Simulation summary

r2SCAN+rVV10 predicts that Li3AlSb2 in Cmce has a formation energy from the elements of -0.59 eV atom⁻¹.

HSE06 predicts that monoclinic LiSn2O3(OH)3 in Cm, monoclinic has a theoretical E_g of 4.86 eV.

r2SCAN+U predicts that orthorhombic TiV2O4(OH)2 in Pnma, orthorhombic has a ρ of 3.95 g cm⁻³ and a decomposition energy (negative if stable) of 14 meV per atom.

r2SCAN+rVV10 gives tetragonal lanthanum osmium boride (LaOs2B2) in I4/mmm, tetragonal a ρ of 11.06 g cm⁻³, a decomposition energy (negative if stable) of 96 meV per atom, a crystal binding energy relative to isolated atoms of 7.20 eV atom⁻¹ and a density of states at the Fermi energy of 0.53 per eV per atom.

r2SCAN+U gives Sr2FeTiO6 in P4/mmm (remark: the magnetic order is undecided) a site magnetic moment (max.) of 3.49 μB, a magnetisation μ_0M of 0.40 T, an absolute spin polarisation at the Fermi level of 93 % and a ferromagnetic stabilization energy relative to the lowest competing magnetic order of 1 meV per magnetic atom.

r2SCAN+rVV10 gives a neutral Mg-site vacancy (VMg) in rhombohedral bismuth magnesium telluride (Bi2MgTe4) in R-3m, rhombohedral a change in total cell magnetization due to one vacancy of 0.00 μB.

r²SCAN gives SrCaEr6Ir14Si14 in P4mm a degree of elongation of the equilibrium particle shape of 1, a degree of flatness of the equilibrium particle shape of 2.05, a largest {hkl} Wulff area fraction of 49 %, an area-averaged γ of the equilibrium crystal shape (ECS) of 1.52 J/m², a ΔE_f (5 nm particle) of -0.876 eV atom⁻¹ and an equilibrium morphology sphericity of 0.83.

r²SCAN gives triclinic copper titanium oxide (Cu2Ti2O5) in P-1, triclinic a total magnetic moment per atom of 0.00 Bohr magnetons per atom.